First-principles data

When a C atom (in C8H27MoN4; bonded to 3 H and N; one of 8 alike) of reacted Mo(NMe2)4 (turned into C8H27MoN4 (with H3 from the slab, on O)) on O-terminated TiN(111) (1 ML of O on the sites of the next N layer, with H on one third of the O atoms) (θ = 1.08 nm⁻²) is calculated with PBEsol ΔSCF on r²SCAN+rVV10 geometries (remark: its lab check passed, but had no case like this; an idealized termination; other products may be lower; the hole is probably overscreened in this small cell), the C 1s core-level binding energy relative to EF (calibrated against one experimental peak) is 286.30 eV.
When a C atom (in C2H6Al; bonded to 3 H and Al; one of 2 alike) of reacted AlMe3 (split into C2H6Al (on O) and CH3 (on Si)) on amorphous SiO2 after drying, with 1.4 free OH/nm² and exposed, strained Si centers (θ = 0.69 nm⁻²) is calculated with PBEsol ΔSCF on r²SCAN+rVV10 geometries (remark: its lab check passed, but had no case like this; one small patch, and a learned potential made the glass; the surface is metastable, as it has a lower form; other products may be lower), the carbon 1s ionisation energy referred to the adsorbate-free surface's vacuum level after calibration against a single measured line is 289.02 eV.